Simulation summary

According to BEEF-vdW, the point defect Mn_Ta in TaPtZn2 in P4mm (sublattice concentration 1/8) (remark: doubtful: it includes the strain energy of another functional's geometry) has a substitutional energy of 0.38 eV.
At the PBEsol level, the point defect Mn_Ir (site 1 of 2) in RuIr2Co in I-4m2 (sublattice concentration 1/16) (remark: doubtful) shows a substitutional energy of -0.12 eV.
According to PBEsol, the point defect Pb_Ga (site 1 of 2) in ordered In0.2Ga0.4Al0.4Sb in Cm (sublattice concentration 1/6) (remark: doubtful) has a substitutional energy of 0.98 eV.
According to PBEsol, the point defect Co_Ni in SrCuNiP2 in I-4m2 (sublattice concentration 1/5) has a substitutional energy of 0.30 eV.